Relaxed structures from a DFT study of these cases:
- a Si dangling bond (backed by three N) with added S near the interface of SiO2 on Si3N4
- a Si dangling bond (backed by three N) near the interface of SiO2 on Si3N4

They can include metastable forms and reference structures, such as a clean host or a free molecule. Learned potentials proposed many of the starting structures, and made any amorphous part.

A periodic cell (H10N81O75SSi97, charge +4, net moment 1 μB), relaxed in HSE06:
264
Lattice="11.3 0 0 0 11.3 0 0.0291 0.0511 25.4063" pbc="T T T"
Si 6.894 8.643 0.135
N 1.804 6.45 0.326
Si 3.209 9.618 0.261
O 10.577 10.598 0.314
O 8.97 5.918 0.355
N 10.719 7.875 0.408
Si 9.625 2.23 0.645
O 5.049 5.898 0.719
N 4.231 8.312 0.711
Si 5.498 11.175 0.783
O 11.063 2.93 0.939
N 1.697 9.221 0.878
Si 6.155 4.75 1.017
Si 1.137 2.018 1.052
N 3.889 10.978 1.159
N 8.29 3.057 1.297
Si 3.472 3.797 1.315
Si 10.011 6.618 1.363
N 6.282 0.964 1.665
O 2.558 2.508 1.698
N 5.093 3.468 1.708
N 9.265 0.833 1.81
N 6.657 8.028 1.757
Si 1.516 6.118 1.939
Si 10.638 11.115 1.87
N 11.193 5.509 1.992
Si 7.816 1.577 2.099
N 0.665 0.893 2.235
Si 5.004 8.144 2.227
N 2.713 4.939 2.336
N 7.106 5.269 2.39
Si 1.282 9.152 2.552
Si 5.52 2.145 2.74
Si 8.028 3.886 2.784
Si 7.416 6.919 2.845
H 3.906 6.179 2.891
N 9.146 7.115 2.868
H 10.256 9.042 2.893
N 10.978 9.754 2.851
Si 3.782 10.958 2.923
N 1.494 7.519 3.073
N 4.959 9.652 3.247
N 4.527 6.892 3.271
N 7.073 2.513 3.412
Si 10.947 4.639 3.45
N 2.336 10.196 3.477
N 4.359 1.175 3.659
N 0.843 3.443 3.745
Si 0.669 1.721 3.816
N 9.447 3.895 3.761
Si 2.358 4.223 3.846
H 9.708 1.94 4.171
N 10.438 1.318 4.481
Si 9.624 6.746 4.51
N 6.749 7.378 4.492
N 11.122 6.01 4.636
Si 1.32 6.893 4.703
N 2.403 5.64 4.759
Si 5.131 6.866 4.841
S 5.421 9.585 4.818
N 1.94 1.157 4.886
N 3.446 3.494 4.963
Si 1.817 10.743 5.018
Si 3.521 1.828 5.105
N 8.37 5.625 5.133
H 7.418 2.464 5.212
Si 8.983 4.082 5.473
N 4.657 8.35 5.628
N 0.292 10.436 5.675
Si 10.272 0.352 5.818
N 9.211 7.862 5.796
Si 7.728 6.961 5.883
N 8.052 2.74 5.968
Si 3.283 4.932 5.979
N 4.871 5.621 6.024
N 1.758 7.708 6.188
N 2.97 10.24 6.251
H 10.783 5.087 6.385
N 8.935 10.705 6.356
Si 3.231 8.563 6.596
N 10.12 4.378 6.671
N 4.072 1.539 6.755
Si 9.414 9.115 6.9
N 10.816 0.853 7.347
Si 3.352 0.139 7.385
N 2.335 5.182 7.409
N 6.964 6.62 7.395
Si 0.397 10.654 7.382
Si 5.79 5.26 7.451
Si 7.476 2.466 7.558
N 6.061 3.537 7.652
Si 1.896 6.821 7.732
N 6.787 0.817 7.877
N 7.913 9.132 7.906
Si 8.056 10.919 7.859
N 10.849 9.29 7.958
Si 4.673 2.585 8.148
N 3.351 7.734 8.13
N 1.745 0.263 8.188
N 0.58 3.209 8.253
Si 10.236 3.849 8.254
Si 6.886 7.963 8.426
Si 0.536 1.563 8.468
N 8.941 2.718 8.512
Si 1.956 4.093 8.678
N 4.109 10.874 8.807
N 3.25 3.09 8.926
N 4.956 5.574 8.872
N 0.703 6.982 8.969
Si 5.642 0.365 9.204
Si 0.276 8.607 9.35
N 8.911 11.226 9.277
Si 4.342 7.057 9.429
N 10.213 4.948 9.572
H 5.251 4.984 9.641
N 5.742 8.12 9.622
Si 9.42 1.524 9.67
N 5.101 1.86 9.71
Si 2.576 10.975 9.705
N 1.682 9.559 9.931
N 11.125 1.295 10.006
N 1.705 4.833 10.198
H 9.448 4.796 10.215
Si 0.267 5.771 10.236
N 6.472 10.672 10.277
Si 3.585 2.333 10.486
N 2.401 1.044 10.781
Si 8.033 11.259 10.754
N 10.879 8.684 10.899
N 8.441 1.658 11.037
N 3.824 6.568 10.99
Si 5.872 9.23 10.99
H 8.777 7.049 11.071
Si 2.938 5.059 11.372
Si 0.613 0.91 11.479
Si 1.121 9.222 11.543
N 3.697 3.527 11.727
Si 9.951 7.546 11.811
N 11.165 6.27 11.855
N 4.436 9.238 11.936
O 7.075 8.814 11.988
Si 3.747 7.677 12.337
N 0.921 10.703 12.312
N 8.697 10.834 12.284
N 2.016 8.032 12.416
Si 9.068 1.244 12.57
N 10.775 1.659 12.641
O 2.252 5.458 12.788
O 5.594 4.79 12.929
Si 1.145 6.628 12.973
Si 7.457 9.999 13.09
N 6.086 11.103 13.052
Si 4.538 3.588 13.31
N 9.597 8.205 13.337
Si 4.603 10.294 13.382
O 3.239 11.152 13.548
O 5.399 2.275 13.605
H 10.212 8.975 13.577
O 8.02 1.697 13.729
N 4.656 7.099 13.734
Si 6.016 6.004 13.922
O 7.45 6.806 13.88
Si 1.684 10.77 13.856
Si 6.491 1.187 14.01
Si 0.118 1.94 14.196
O 1.218 3.104 14.208
O 0.816 6.896 14.533
O 0.888 0.59 14.647
O 3.6 3.783 14.644
Si 8.409 7.963 14.559
O 1.488 9.428 14.683
N 7.58 9.478 14.709
N 4.854 9.571 14.924
O 10.252 2.231 15.239
O 6.207 5.187 15.309
Si 4.514 7.939 15.254
O 6.369 0.548 15.501
Si 2.253 3.309 15.463
Si 1.519 8.029 15.487
Si 6.284 10.21 15.691
O 3.044 7.636 15.812
O 9.13 7.754 15.972
O 2.428 1.881 16.255
O 5.637 7.41 16.313
O 1.518 4.37 16.484
Si 6.328 5.977 16.717
Si 10.24 2.002 16.842
O 10.497 5.787 16.862
O 0.824 8.246 16.907
O 8.755 1.527 17.177
O 0.093 0.97 17.268
O 7.812 6.116 17.343
Si 9.297 6.785 17.258
O 6.149 9.962 17.282
Si 1.695 0.905 17.391
Si 0.206 4.665 17.44
O 1.978 10.583 17.483
O 10.581 3.364 17.599
O 5.452 5.125 17.726
Si 1.23 9.27 18.114
O 4.674 2.782 18.365
Si 7.963 1.79 18.549
O 7.269 3.251 18.549
O 6.833 0.7 18.74
Si 5.795 3.899 18.705
O 9.656 7.523 18.666
O 11.107 9.717 18.742
Si 5.827 10.774 18.656
O 4.371 0.153 18.785
O 2.262 1.577 18.75
O 0.612 5.105 18.926
Si 3.829 1.639 19.137
O 2.104 8.41 19.204
Si 9.983 8.862 19.53
O 9.033 1.53 19.726
O 8.577 9.615 19.761
O 6.036 9.837 19.968
O 5.739 4.6 20.154
O 3.852 6.562 20.205
Si 0.759 4.975 20.52
Si 2.523 7.467 20.466
O 3.941 2.104 20.681
O 1.841 3.8 20.775
Si 7.394 9.855 20.845
Si 4.848 5.591 21.049
O 1.343 6.44 20.955
O 10.605 8.759 21.045
Si 8.963 1.001 21.243
O 10.678 4.545 21.323
Si 3.159 3.234 21.512
O 7.679 11.319 21.527
O 10.247 0.088 21.61
O 2.911 8.46 21.714
O 4.012 4.539 21.969
O 5.818 6.504 21.955
O 7.331 8.695 21.99
O 8.96 2.406 22.065
Si 10.843 9.98 22.098
O 1.122 10.279 22.364
Si 10.068 3.526 22.452
O 2.709 2.448 22.84
Si 6.871 7.367 22.783
Si 2.194 9.221 22.916
O 11.292 2.627 23.002
O 8.129 6.443 23.242
O 10.151 9.473 23.481
Si 1.417 2.892 23.653
O 9.396 4.29 23.738
O 1.442 4.571 23.771
O 1.312 8.154 23.78
O 3.676 6.504 23.962
O 3.222 9.853 24.055
N 6.171 7.755 24.328
Si 8.365 5.331 24.394
Si 2.539 5.467 24.546
H 9.509 1.782 24.692
O 1.523 1.862 24.921
O 6.96 4.697 24.984
Si 4.763 7.099 25.01
Si 9.99 9.304 25.052
O 3.375 4.228 25.191
Si 1.07 7.958 25.343
O 6.287 10.22 25.295
O 8.458 9.021 25.395

A periodic cell (H10N81O75SSi97, charge +5), relaxed in HSE06:
264
Lattice="11.3 0 0 0 11.3 0 0.0291 0.0511 25.4063" pbc="T T T"
Si 6.914 8.634 0.059
N 1.812 6.429 0.321
Si 3.237 9.597 0.259
O 10.605 10.582 0.319
O 8.966 5.925 0.353
N 10.745 7.871 0.388
Si 9.656 2.217 0.638
O 5.073 5.879 0.685
N 4.235 8.259 0.669
Si 5.544 11.154 0.771
O 11.094 2.913 0.943
N 1.73 9.205 0.887
Si 6.16 4.716 0.989
Si 1.162 1.991 1.056
N 3.964 10.899 1.218
N 8.33 3.05 1.309
Si 3.48 3.768 1.319
Si 10.04 6.62 1.327
N 6.32 0.939 1.667
O 2.576 2.482 1.725
N 5.106 3.443 1.713
N 6.671 7.999 1.684
N 9.292 0.817 1.806
Si 1.523 6.104 1.933
Si 10.665 11.1 1.871
N 11.191 5.512 2.007
Si 7.851 1.565 2.104
N 0.685 0.878 2.249
Si 5.016 8.034 2.154
N 2.717 4.919 2.334
N 7.111 5.262 2.371
Si 1.325 9.139 2.557
Si 5.545 2.112 2.743
Si 7.464 6.905 2.712
Si 8.037 3.876 2.779
H 3.94 6.066 2.821
N 9.157 7.158 2.833
H 10.306 9.027 2.882
N 11.022 9.745 2.86
Si 3.879 10.873 2.98
N 1.521 7.499 3.076
N 4.598 6.754 3.209
N 5.065 9.496 3.276
N 7.092 2.506 3.408
Si 10.931 4.666 3.48
N 2.407 10.145 3.499
N 4.42 1.115 3.692
Si 0.67 1.723 3.819
N 0.821 3.459 3.765
N 9.411 3.973 3.807
Si 2.348 4.217 3.845
H 9.724 2.018 4.253
N 10.434 1.339 4.486
Si 9.588 6.806 4.487
N 6.606 7.632 4.54
N 11.085 6.052 4.651
Si 1.317 6.896 4.713
S 5.648 9.162 4.745
N 2.425 5.646 4.766
Si 4.997 6.726 4.833
N 1.955 1.148 4.866
N 3.427 3.472 4.953
N 8.211 5.76 5.031
Si 1.841 10.737 5.016
Si 3.536 1.805 5.106
H 7.391 2.511 5.211
Si 8.872 4.21 5.485
N 4.592 8.23 5.598
N 0.312 10.445 5.678
Si 10.281 0.358 5.814
N 9.185 7.914 5.784
Si 7.693 7.068 5.929
N 7.993 2.838 5.973
Si 3.257 4.883 6
N 4.877 5.529 6.031
N 1.748 7.717 6.193
N 3.026 10.248 6.235
N 8.93 10.726 6.354
H 10.573 5.324 6.496
Si 3.216 8.571 6.606
N 9.926 4.587 6.742
N 4.071 1.547 6.762
Si 9.416 9.151 6.918
N 10.81 0.861 7.343
Si 3.355 0.145 7.395
N 2.326 5.185 7.415
N 6.934 6.649 7.411
Si 0.397 10.67 7.39
Si 5.786 5.253 7.489
Si 7.454 2.487 7.569
N 6.043 3.544 7.697
Si 1.887 6.826 7.742
N 6.776 0.835 7.876
N 7.893 9.145 7.892
Si 8.046 10.945 7.863
N 10.846 9.301 7.957
N 3.344 7.741 8.132
N 1.743 0.28 8.181
Si 4.647 2.591 8.167
N 0.527 3.251 8.19
Si 10.181 3.898 8.262
Si 0.522 1.597 8.452
N 8.93 2.723 8.499
Si 6.878 7.984 8.467
Si 1.917 4.097 8.682
N 4.102 10.879 8.817
N 3.206 3.08 8.925
N 4.942 5.59 8.89
N 0.685 6.983 8.966
Si 5.63 0.378 9.216
N 8.909 11.236 9.275
Si 4.327 7.073 9.45
Si 0.268 8.613 9.356
N 10.187 4.954 9.609
N 5.725 8.138 9.643
Si 9.417 1.538 9.669
N 5.075 1.869 9.72
H 5.214 4.992 9.662
Si 2.564 10.985 9.713
N 1.67 9.567 9.927
N 11.127 1.331 9.995
N 1.681 4.833 10.201
H 9.446 4.78 10.277
Si 0.247 5.778 10.254
N 6.47 10.683 10.274
Si 3.56 2.341 10.499
N 2.386 1.05 10.787
Si 8.028 11.273 10.759
N 10.867 8.693 10.898
N 8.437 1.673 11.032
N 3.799 6.579 10.998
Si 5.859 9.255 11.014
H 8.762 7.068 11.072
Si 2.917 5.067 11.382
Si 0.6 0.924 11.483
Si 1.109 9.232 11.547
N 3.681 3.539 11.729
Si 9.935 7.561 11.819
N 11.149 6.285 11.864
N 4.42 9.253 11.944
O 7.07 8.831 11.991
Si 3.733 7.69 12.35
N 0.909 10.715 12.309
N 8.69 10.852 12.287
N 2.001 8.041 12.418
Si 9.059 1.264 12.573
N 10.766 1.677 12.637
O 2.23 5.466 12.792
O 5.579 4.804 12.924
Si 1.129 6.64 12.985
Si 7.454 10.012 13.1
N 6.077 11.113 13.052
Si 4.529 3.601 13.317
N 9.586 8.223 13.34
Si 4.592 10.309 13.397
O 5.387 2.284 13.598
H 10.211 8.982 13.591
O 3.225 11.162 13.553
O 8.006 1.717 13.725
N 4.646 7.111 13.736
Si 6.009 6.016 13.92
O 7.44 6.822 13.871
Si 1.67 10.779 13.86
Si 6.48 1.2 14.012
Si 0.108 1.953 14.199
O 1.212 3.113 14.209
O 0.801 6.906 14.541
O 0.871 0.599 14.643
O 3.591 3.795 14.646
Si 8.4 7.971 14.564
O 1.471 9.435 14.681
N 7.576 9.489 14.715
N 4.85 9.582 14.933
O 10.241 2.239 15.24
O 6.208 5.195 15.303
Si 4.507 7.948 15.261
O 6.362 0.559 15.501
Si 2.247 3.313 15.468
Si 1.509 8.039 15.493
Si 6.282 10.221 15.698
O 3.035 7.647 15.809
O 9.126 7.75 15.97
O 2.427 1.88 16.249
O 5.63 7.413 16.314
O 1.51 4.367 16.492
Si 6.323 5.979 16.716
Si 10.236 1.996 16.843
O 10.491 5.783 16.87
O 0.821 8.248 16.915
O 8.758 1.504 17.181
O 0.095 0.968 17.26
O 7.804 6.122 17.348
Si 9.292 6.784 17.26
O 6.157 9.966 17.286
Si 1.696 0.904 17.386
Si 0.196 4.659 17.448
O 1.985 10.582 17.476
O 10.572 3.358 17.605
O 5.442 5.118 17.712
Si 1.239 9.274 18.115
O 4.673 2.765 18.345
Si 7.961 1.786 18.546
O 7.268 3.246 18.52
O 2.262 1.572 18.747
Si 5.791 3.884 18.68
O 9.659 7.528 18.663
O 11.118 9.728 18.743
Si 5.829 10.77 18.663
O 4.369 0.138 18.788
O 6.831 0.699 18.759
O 0.607 5.096 18.935
Si 3.831 1.628 19.127
O 2.109 8.412 19.209
Si 9.993 8.867 19.519
O 9.027 1.546 19.733
O 8.592 9.628 19.751
O 6.045 9.83 19.973
O 5.734 4.574 20.135
O 3.858 6.553 20.197
Si 0.769 4.968 20.525
Si 2.532 7.462 20.462
O 3.949 2.094 20.671
O 1.846 3.789 20.784
Si 7.41 9.853 20.835
Si 4.851 5.569 21.026
O 1.357 6.434 20.962
O 10.618 8.761 21.037
Si 8.97 1 21.241
O 10.696 4.534 21.345
Si 3.17 3.22 21.504
O 7.696 11.307 21.539
O 10.266 0.096 21.597
O 2.936 8.456 21.715
O 5.836 6.476 21.927
O 4.021 4.526 21.964
O 7.364 8.674 21.969
O 8.97 2.396 22.083
Si 10.866 9.988 22.075
O 1.144 10.284 22.356
Si 10.09 3.505 22.459
Si 6.896 7.34 22.735
O 2.731 2.43 22.839
Si 2.221 9.232 22.905
O 11.304 2.59 23.015
O 8.143 6.414 23.227
O 10.179 9.482 23.467
Si 1.434 2.856 23.649
O 9.434 4.271 23.762
O 1.444 4.534 23.785
O 1.349 8.162 23.781
O 3.676 6.463 23.934
O 3.246 9.867 24.061
N 6.181 7.736 24.279
Si 8.386 5.311 24.38
Si 2.543 5.435 24.54
H 9.526 1.77 24.687
O 1.557 1.833 24.93
O 6.986 4.66 24.977
Si 4.778 7.064 24.951
Si 10.016 9.303 25.03
O 3.389 4.207 25.2
O 6.305 10.211 25.249
Si 1.1 7.951 25.335
O 8.481 9.009 25.37
